Pb4SSeTe2 (Fmmm); TPSS (remark: doubtful: it includes the strain energy of another functional's geometry); formation energy per atom: -0.5 eV/atom
TiTa₂VS₈ (P2/m, No. 10); BEEF-vdW; formation energy per atom: -1.1 eV/atom
BaSn2Te3 (P-3m1); SCAN (remark: doubtful: it includes the strain energy of another functional's geometry); formation energy per atom: -0.7 eV/atom
CsSbF4 (C2); DFT-HSE06 (remark: doubtful: it includes the strain energy of another functional's geometry); formation energy per atom: -2.6 eV/atom
Mn₃P (I4̄, No. 82); DFT-r2SCAN (remark: doubtful); formation energy per atom: -0.4 eV/atom
In4BP3As2 (Imm2); revTPSS (remark: doubtful: it includes the strain energy of another functional's geometry); formation energy per atom: 0.0 eV/atom
FeCo4Pt (P6/mmm); optB88-vdW (remark: doubtful: it includes the strain energy of another functional's geometry); formation energy per atom: 0.0 eV/atom
Ba₂Zn₇Cd (P4̄m2, No. 115); vdW-DF3-opt2 (remark: doubtful: it includes the strain energy of another functional's geometry); formation energy per atom: -0.2 eV/atom